{"formula": "tetragonal MgPb₃O₄", "sg": "I4mm, no. 107", "case": "+2.25% biaxial strain in (001), no Poisson relaxation", "xc": "rev-vdW-DF2", "electron effective mass [m_e]": 0.56}
{"formula": "monoclinic BaSnN₂C₂S₂Cl₂", "sg": "Pm, no. 6", "xc": "PBE", "electron effective mass [m_e]": 0.88}
{"formula": "smithsonite (ZnCO₃)", "case": "at 5 gigapascals", "xc": "PBEsol", "electron effective mass [m_e]": 0.69}
{"formula": "monoclinic ZrPtS₄", "sg": "C2/m, no. 12", "case": "-1.6% [001] uniaxial strain", "xc": "rVV10", "electron effective mass [m_e]": 0.40}
{"formula": "KYTi2O6", "sg": "P4/mmm", "xc": "AM05", "electron effective mass [m_e]": 0.56}
{"formula": "orthorhombic Na₂ZnSe₂", "sg": "Ibam, no. 72", "xc": "PBEsol", "electron effective mass [m_e]": 0.18}
{"formula": "hexagonal Al₃Nb₃N₈", "sg": "P-6, no. 174", "xc": "r2SCAN", "electron effective mass [m_e]": 0.84}
{"formula": "orthorhombic GaTaO₄", "sg": "Cmc2₁, no. 36", "case": "biaxially strained by +2% in the (010) plane", "xc": "PBE", "electron effective mass [m_e]": 0.65}
{"formula": "rhombohedral Cs₂LiInCl₆", "sg": "R-3m, no. 166", "xc": "PBE", "electron effective mass [m_e]": 0.75}
{"formula": "ordered GeS₁.₅Se₀.₅", "case": "freestanding sheet", "xc": "r2SCAN", "remark": "doubtful", "electron effective mass [m_e]": 0.28}
{"formula": "rhombohedral ScGaO₃", "sg": "R32, no. 155", "case": "at 16 gigapascals", "xc": "PBE", "electron effective mass [m_e]": 0.50}
{"formula": "YIn4N5", "sg": "Immm", "xc": "r2SCAN+rVV10", "electron effective mass [m_e]": 0.09}
{"formula": "HfGeO4", "sg": "Cmmm", "xc": "r2SCAN", "electron effective mass [m_e]": 0.34}
{"formula": "tetragonal Al₃As₂Sb", "sg": "I-4m2, no. 119", "case": "+0.75% [001] uniaxial strain", "xc": "PBE", "electron effective mass [m_e]": 0.11}
{"formula": "orthorhombic AuBiCl₄", "sg": "Cmmm, no. 65", "xc": "revTPSS", "electron effective mass [m_e]": 0.45}
{"formula": "spinel CdAl₂O₄", "xc": "LDA", "electron effective mass [m_e]": 0.31}